Calculated properties

diamond cubic Si in Fd-3m, Mn on Si's site, charge -2, spin 5/2, about Td symmetry
functional: HSE06 hybrid DFT
net spin magnetization summed over all Mn sites: 4.57 electrons
net spin magnetization summed over all Si sites: 0.43 electrons